{"formula": "surface reaction NiI(ads) → Ni(ads) + I(ads) on Si-terminated NiSi₂(111)", "xc": "rev-vdW-DF2", "TS Ni···I distance (bond cleavage) [angstrom]": 4.40, "modulus of the imaginary harmonic frequency of the transition structure on a rigid slab [1/cm]": 43, "total net Bader charge of the adsorbed species in the TS geometry [e]": -0.62, "ZPE difference between transition state and initial state [eV]": 0.00}